DFT results

ZrTa3Si4 (space group Pmm2) was studied in DFT-PBEsol (remark: doubtful: it includes the strain energy of another functional's geometry), where its formation energy equals -0.4 eV/atom.

Within DFT-r2SCAN, vanadium pentoxide (space group I4/mmm) is found to have a formation energy of -2.2 eV/atom. In the lab, V2O5 (Pmmn) shows a formation enthalpy of -373 kcal/mol (298 K).

Within DFT (LDA), iron(III) tantalate (space group P2/c) (remark: doubtful: it includes the strain energy of another functional's geometry) is found to have a formation energy of -2.4 eV/atom.

Cs2Ge2Cl3Br3 (space group P4mm) was studied in PET-OMat-S (machine-learned potential), where its formation energy equals -1.4 eV/atom.

La2Li2Si3O10 (space group I4/mmm) was studied in DFT-PBEsol, where its formation energy equals -2.8 eV/atom.

Within DFT (LDA), GaInAlN3 (space group Imm2) (remark: doubtful: it includes the strain energy of another functional's geometry) is found to have a formation energy of -0.7 eV/atom.

Within PET-OMat-S (machine-learned potential), GaYN2 (space group P3m1) is found to have a formation energy of -0.9 eV/atom.

Within PET-OMat-S (machine-learned potential), IrMgAs2 (space group R3m) is found to have a formation energy of 0.0 eV/atom.

Pt2SnS3Se3 (space group P3m1) was studied in r2SCAN+D3(BJ), where its formation energy equals -0.4 eV/atom.

Within LAK, GeSnO3 (space group Amm2) (remark: doubtful: it includes the strain energy of another functional's geometry) is found to have a formation energy of -1.5 eV/atom.

NiPdRu2Si4 (space group Pm) was studied in SCAN (remark: doubtful: it includes the strain energy of another functional's geometry), where its formation energy equals -0.6 eV/atom.

Within optB86b-vdW, PtRh2 (space group R32) (remark: doubtful: it includes the strain energy of another functional's geometry) is found to have a formation energy of 0.1 eV/atom.

Within DFT-r2SCAN, MgCaNH (space group I-4m2) is found to have a formation energy of -0.7 eV/atom.

beta-CrPO4 (space group Cmcm) was studied in PBE+U, where its formation energy equals -2.6 eV/atom.

MoSn3Se6Te2 (space group Pm) was studied in PET-OMat-S (machine-learned potential) (remark: doubtful: it includes the strain energy of another functional's geometry), where its formation energy equals -0.2 eV/atom.

Within DFT-r2SCAN, MgGeFe4O8 (space group F-43m) (FM ordering) (remark: doubtful: it includes the strain energy of another functional's geometry) is found to have a formation energy of -1.8 eV/atom.

Within DFT-PBE, LaAsAl2O6 (space group R32) is found to have a formation energy of -2.5 eV/atom.

Within LAK, TaNbRu2 (space group P4/mmm) is found to have a formation energy of -0.4 eV/atom.

MoHfN2 (space group P-6m2) was studied in DFT-PBE, where its formation energy equals -0.8 eV/atom.

Within PBE+D3, ordered Mg0.5Zn0.5Se (space group P3m1) (P3m1 configuration, 38% heteroatomic pairs) (remark: doubtful: it includes the strain energy of another functional's geometry) is found to have a formation energy of -0.9 eV/atom.

Within PET-OMat-S (machine-learned potential), InGaAsSb (space group I-4m2) is found to have a formation energy of -0.2 eV/atom.

Within DFT-PBEsol, Y2PdInSi4 (space group P4/mmm) is found to have a formation energy of -0.5 eV/atom.

Within DFT (LDA), SbGaS2Te (space group Imm2) (remark: doubtful: it includes the strain energy of another functional's geometry) is found to have a formation energy of -0.2 eV/atom.

Within DFT-r2SCAN, Cu4PtY (space group F-43m) (remark: doubtful: it includes the strain energy of another functional's geometry) is found to have a formation energy of -0.4 eV/atom.

Within DFT-PBE, Pb2HfSnO6 (space group P4/mmm) is found to have a formation energy of -1.9 eV/atom.

SnAl2Ga2O8 (space group C2/m) was studied in vdW-DF2 (remark: doubtful: it includes the strain energy of another functional's geometry), where its formation energy equals -2.3 eV/atom.

Within DFT-PBEsol, Ti2SSe2Te (space group P-3m1) (remark: doubtful: it includes the strain energy of another functional's geometry) is found to have a formation energy of -1.0 eV/atom.

Ag2SnPbI6 (space group P4/m) was studied in DFT-PBE, where its formation energy equals -0.3 eV/atom.

ZnPbO2 (space group P4mm) was studied in DFT (LDA) (remark: doubtful: it includes the strain energy of another functional's geometry), where its formation energy equals -1.2 eV/atom.

PbGeP2 (space group I-42d) was studied in DFT-PBEsol, where its formation energy equals 0.1 eV/atom.

ScGaO3 (space group C2/m) was studied in DFT-PBEsol, where its formation energy equals -2.7 eV/atom.

Sr2InVO6 (space group Fm-3m) was studied in DFT (LDA), where its formation energy equals -2.9 eV/atom.